Computed values

Q: What does r²SCAN give for AlBa3InSi2 (Imm2, no. 44) (remark: metallic, and in good metals electrons carry most of the heat)?
A: The bulk/shear modulus ratio is 1.63, the compressional wave velocity is 3.89 km/s, the shear-wave speed cs is 2.26 km/s, the average speed of sound is 2.51 km/s, the θ_Debye is 233 K and the theoretical minimum κL is 0.46 W m⁻¹ K⁻¹.